{"formula": "8 µm of 3C-GaN, doped to 2e15 cm⁻³", "xc": "VASP (mBJ)", "V_(BR) [V]": 1350, "drift velocity of electrons at breakdown [10⁷ cm/s]": 1.04}
{"formula": "20 um 3C-C with 5E15/cm3 doping", "xc": "PBE bands corrected to HSE06 with PBE electron-phonon scattering, in energy-diffusion and device equations", "V_(BR) [V]": 2330}
{"formula": "20-micron 4H-BP layer with 7E15/cm³ doping", "xc": "VASP (PBE)", "V_(BR) [V]": 488, "critical electric field [MV/cm]": 1.13, "electric field at αn = 10⁴ cm⁻¹ [MV/cm]": 1.26}
{"formula": "10 µm of 2H-SiC, doped to 2e16 cm⁻³", "xc": "Quantum ESPRESSO (PBE)", "V_(BR) [V]": 448, "critical electric field [MV/cm]": 1.78, "electric field at αn = 10⁴ cm⁻¹ [MV/cm]": 1.75}